Calculated properties

Cd₂Mg₂SeTe₃ (Pmm2) by DFT-r2SCAN -> computed largest spacing between adjacent energy levels near the Fermi level 1.756 eV, computed occupied-unoccupied gap 1.756 eV
NiCo₂Ru₃ (P3m1), (11-20) surface plane, 6.6 Å thick layer by DFT (LDA) -> DOS near E_F (about ±0.2 eV) 1.398 states/eV per atom, spin polarization near E_F -32.29 %, largest on-site spin moment 1.833 Bohr magnetons
VNb₃ (Fm-3m), neutral vacancy on the Nb sublattice (next to 4 Nb and 4 V), 32-atom simulation cell by DFT (LDA) -> DOS near E_F (about ±0.4 eV) 1.417 states/eV per atom
In₂Na₂GeSe₆ (Cc), substitutional Sb on the Ge site, site fraction 1/4 by TM -> computed largest spacing between adjacent energy levels near the Fermi level 0.877 eV, computed occupied-unoccupied gap 0.000 eV; vs experiment: undoped In2Na2GeSe6 (monoclinic, Cc): band gap 2.47 eV
magnesium titanate (P-1), (100) surface plane, 20.1 Å thick layer by DFT-PBEsol -> conduction band minimum below the vacuum level 2.11 eV
CuAg₄, slab model of the (0001) surface, slab thickness ca. 11 Å, Miller indices {111} in the underlying cubic lattice, Li substitution at the outermost Ag positions by DFT-PBEsol -> E_vac − E_F 3.70 eV
Bi₅InCa₂ (I4/mmm), neutral Ca antisite on the In site, 32-atom simulation cell by DFT-r2SCAN -> average outward displacement of the defect's nearest neighbors 0.015 Å, maximum atomic displacement in the host lattice 0.202 Å
Ca2GeS4 (Fddd), (010) surface, 12.1 Å film by HISS+SOC -> computed E_g^dir 3.784 eV
CuNi₄Ta (F-43m) by r²SCAN+rVV10 -> DOS near E_F (about ±0.4 eV) 0.680 states/eV per atom
Sc4NbCo5 (P4/mmm), (101) surface, 12.1 Å film by DFT-HSE06 (remark: doubtful: it includes the strain energy of another functional's geometry) -> γ_surf 2.12 J/m2
SnGe₅ (P2₁/m), (010) surface plane, 8.2 Å thick hydrogen-passivated film by DFT-HSE06 -> computed E_g^dir 1.738 eV
Sc5Pd4Si6 (C2/m), neutral O interstitial, 30-atom cell by DFT-HSE06 -> DOS near E_F (about ±0.4 eV) 0.229 states/eV per atom